With PBEsol, we obtain for ZrP₂ [No. 62] (uniaxial strain ∥ [010]: -1%) (remark: doubtful: the average over energy may be far from the value at the Fermi level itself, and can even change the other way) a density of states within about 0.4 eV of the Fermi level of 0.184 states/eV per atom.

Calculations on CrReO6 [P4/mbm] (on the lattice of CrMoO6) with r2SCAN yield a density of states within about 0.4 eV of the Fermi level of 0.285 states/eV per atom.

With PBE, we obtain for W₃NbO₈ [No. 65] a density of states within about 0.4 eV of the Fermi level of 0.325 states/eV per atom.

With PBEsol, we obtain for W2Ni3Si [P63/mmc] (-1.5% uniaxial strain along [0001]) a density of states within about 0.4 eV of the Fermi level of 0.955 states/eV per atom.

Calculations on ordered Si₃.₅Ge₁.₅C₂ [No. 44] ((001) biaxial strain, ε = +3%) with PBEsol yield a density of states within about 0.4 eV of the Fermi level of 0.138 states/eV per atom, an energy relative to the unstrained cell of 16.68 meV/atom and a mean in-plane stress, positive in tension of 6.093 GPa.

Calculations on AlCuSiSe₄ [No. 39] with PBE yield a density of states within about 0.4 eV of the Fermi level of 0.201 states/eV per atom and an energy relative to the I-4 order of 102.7 meV/atom.

With r²SCAN+rVV10, we obtain for Sn₄Si₄C₅Ge₃ [No. 156] (biaxially strained by +2.4% in the (0001) plane, cell otherwise fixed) a density of states within about 0.4 eV of the Fermi level of 0.142 states/eV per atom.

With LDA, we obtain for ordered ScTa₀.₅Nb₀.₅N₂ [No. 156] (P = 10 GPa) a density of states within about 0.4 eV of the Fermi level of 0.119 states/eV per atom.